First-principles data

r2SCAN run on cobalt substituted for nickel at the (101) twin boundary in MnP-structured NiSi, solute coverage 1.98 atoms/nm² (remark: a lower structure may exist; the solute's site lies off the boundary plane) finished: minimum Co–Si separation = 2.22 Å, minimum Co–Ni separation = 2.61 Å, Bader-analysis charge state of the cobalt solute (negative = electrons gained) = -0.70 e, additional expansion perpendicular to the boundary plane vs. the clean boundary = 0.00 Å